Computed values

According to HSE06, silicon at the hafnium position paired with nitrogen at the oxygen position in o-HfO2 (Pca21, orthorhombic) (charge 0, spin 1/2, on the O site with 3 Hf at a mean 2.10 Å, about C1 symmetry, nucleus: O with 1 Si at 1.73 Å and 2 Hf at 2.19 to 2.46 Å, 2.4 Å from the atom with the most spin) (remark: this charge is never the stable one; the electron may be partly the host's own) has an oxygen-17 hyperfine interaction tensor eigenvalue closest to zero of -17.7 MHz, an oxygen-17 hyperfine interaction tensor eigenvalue with the middle absolute value of -18.2 MHz, a principal component of A(¹⁷O) with the largest absolute value of -54.9 MHz and a core correction A1c to the ¹⁷O Fermi-contact hyperfine coupling of 9.85 MHz.

At the HSE06 level, lithium at the gallium position paired with fluorine at the oxygen position in monoclinic Ga2O3 (charge 0, spin 1/2, on the Ga site with 4 O at a mean 1.84 Å and the O site with 3 Ga at a mean 1.91 Å, about C1 symmetry, nucleus: O with 3 Ga at 1.85 to 1.99 Å, 2.54 Å from the atom with the most spin) shows an oxygen-17 hyperfine interaction tensor eigenvalue closest to zero of -8.21 MHz, an oxygen-17 hyperfine interaction tensor eigenvalue with the middle absolute value of -8.28 MHz, a principal component of A(¹⁷O) with the largest absolute value of -70.2 MHz and a core correction A1c to the ¹⁷O Fermi-contact hyperfine coupling of 17.4 MHz.

According to HSE06, nitrogen at the oxygen position paired with germanium at the yttrium position in cubic Y2O3 (Ia-3, cubic) (charge +1, spin 1/2, on the Y site with 6 O at a mean 2.28 Å, about C1 symmetry, nucleus: O with 4 Y at 2.25 to 2.32 Å, 3.12 Å from the atom with the most spin) has an oxygen-17 hyperfine interaction tensor eigenvalue closest to zero of 0.00 MHz, an oxygen-17 hyperfine interaction tensor eigenvalue with the middle absolute value of -0.07 MHz, a principal component of A(¹⁷O) with the largest absolute value of -5.14 MHz and a core correction A1c to the ¹⁷O Fermi-contact hyperfine coupling of 1.22 MHz.

According to HSE06, an oxygen vacancy defect paired with titanium at the zirconium position in monoclinic ZrO2 (charge 0, spin 1, on the O site with 3 Zr at a mean 2.09 Å, about C1 symmetry, nucleus: O with 2 Zr at 2.03 to 2.09 Å and 1 Ti at 2.04 Å, 2.04 Å from the atom with the most spin) has an oxygen-17 hyperfine interaction tensor eigenvalue closest to zero of -0.41 MHz, an oxygen-17 hyperfine interaction tensor eigenvalue with the middle absolute value of 3.52 MHz, a principal component of A(¹⁷O) with the largest absolute value of 4.89 MHz and a core correction A1c to the ¹⁷O Fermi-contact hyperfine coupling of -0.87 MHz.

According to HSE06, sulfur at the oxygen position in ordered Hf0.5Zr0.5O2 (Pc, monoclinic) (polar orthorhombic phase, Hf and Zr in alternate (001) planes, charge +1, spin 1/2, on the O site with 2 Hf and 1 Zr at a mean 2.11 Å, about C1 symmetry, nucleus: O with 2 Hf at 2.07 to 2.20 Å and 1 Zr at 2.17 Å, 2.6 Å from the atom with the most spin) (remark: this charge is never the stable one) has an oxygen-17 hyperfine interaction tensor eigenvalue closest to zero of -7.07 MHz, an oxygen-17 hyperfine interaction tensor eigenvalue with the middle absolute value of -7.39 MHz, a principal component of A(¹⁷O) with the largest absolute value of -56.1 MHz and a core correction A1c to the ¹⁷O Fermi-contact hyperfine coupling of 13.8 MHz.

At the HSE06 level, scandium at the germanium position in argutite (GeO2) (charge 0, spin 1/2, about Cs symmetry, nucleus: O with 2 Ge at 1.82 to 1.84 Å and 1 Sc at 2.02 Å, 2.86 Å from the atom with the most spin, mean of 2 alike) shows an oxygen-17 hyperfine interaction tensor eigenvalue closest to zero of 0.28 MHz, an oxygen-17 hyperfine interaction tensor eigenvalue with the middle absolute value of 0.46 MHz, a principal component of A(¹⁷O) with the largest absolute value of -9.92 MHz and a core correction A1c to the ¹⁷O Fermi-contact hyperfine coupling of 2.67 MHz.

According to HSE06, S on O's site next to Zr on Si's site in α-quartz SiO2 (P3221) (charge +1, spin 1/2, about C1 symmetry, nucleus: O with 2 Si at 1.60 to 1.62 Å, 3.05 Å from the atom with the most spin, the lower in isotropic coupling's size of 2 such) has an oxygen-17 hyperfine interaction tensor eigenvalue closest to zero of -0.04 MHz, an oxygen-17 hyperfine interaction tensor eigenvalue with the middle absolute value of -0.16 MHz, a principal component of A(¹⁷O) with the largest absolute value of -6.61 MHz and a core correction A1c to the ¹⁷O Fermi-contact hyperfine coupling of 1.58 MHz.

According to HSE06, nitrogen at the oxygen position in ZrSiO4 (I41/amd, tetragonal) (charge +2, spin 1/2, about C1 symmetry, nucleus: O with 1 N at 1.40 Å, 1 Si at 1.78 Å and 2 Zr at 2.45 to 2.53 Å, 1.4 Å from the atom with the most spin) (remark: a lower, rearranged state exists) has an oxygen-17 hyperfine interaction tensor eigenvalue closest to zero of 0.59 MHz, an oxygen-17 hyperfine interaction tensor eigenvalue with the middle absolute value of -3.98 MHz, a principal component of A(¹⁷O) with the largest absolute value of -47.5 MHz and a core correction A1c to the ¹⁷O Fermi-contact hyperfine coupling of 9.24 MHz.

According to HSE06, magnesium at the zinc position paired with silver at the zinc position in wurtzite ZnO (charge +1, spin 1, about C1 symmetry, nucleus: O with 1 Mg at 1.93 Å, 2 Zn at 1.98 to 2.00 Å and 1 Ag at 2.09 Å, 2.09 Å from the atom with the most spin) has an oxygen-17 hyperfine interaction tensor eigenvalue closest to zero of -1.26 MHz, an oxygen-17 hyperfine interaction tensor eigenvalue with the middle absolute value of 5.66 MHz, a principal component of A(¹⁷O) with the largest absolute value of -33.2 MHz and a core correction A1c to the ¹⁷O Fermi-contact hyperfine coupling of 12.6 MHz.

According to HSE06, yttrium at the aluminum position paired with calcium at the aluminum position in alpha-Al2O3 (charge 0, spin 1/2, about C1 symmetry, nucleus: O with 2 Al at 1.84 to 1.91 Å, 1 Y at 2.10 Å and 1 Ca at 2.23 Å, 2.26 Å from the atom with the most spin) has an oxygen-17 hyperfine interaction tensor eigenvalue closest to zero of -10.0 MHz, an oxygen-17 hyperfine interaction tensor eigenvalue with the middle absolute value of -10.4 MHz, a principal component of A(¹⁷O) with the largest absolute value of -146 MHz and a core correction A1c to the ¹⁷O Fermi-contact hyperfine coupling of 37.5 MHz.

According to HSE06, Pt on Ti's site in rutile TiO2 (P42/mnm) (charge +2, spin 1, about C1 symmetry, nucleus: O with 3 Ti at 1.96 to 1.97 Å, 2.76 Å from the atom with the most spin, mean of 3 alike) has an oxygen-17 hyperfine interaction tensor eigenvalue closest to zero of -0.17 MHz, an oxygen-17 hyperfine interaction tensor eigenvalue with the middle absolute value of -1.10 MHz, a principal component of A(¹⁷O) with the largest absolute value of -5.92 MHz and a core correction A1c to the ¹⁷O Fermi-contact hyperfine coupling of 1.72 MHz.

According to HSE06, gold at the titanium position in tetragonal TiSrO3 (I4/mcm, tetragonal) (charge 0, spin 1/2, about C1 symmetry, nucleus: O with 1 Ti at 1.87 Å, 1 Au at 2.14 Å and 3 Sr at 2.54 to 2.89 Å, 2.14 Å from the atom with the most spin) (remark: this charge is never the stable one; some of the distortion may be the host's own) has an oxygen-17 hyperfine interaction tensor eigenvalue closest to zero of -82.6 MHz, an oxygen-17 hyperfine interaction tensor eigenvalue with the middle absolute value of -82.7 MHz, a principal component of A(¹⁷O) with the largest absolute value of -182 MHz and a core correction A1c to the ¹⁷O Fermi-contact hyperfine coupling of 27.9 MHz.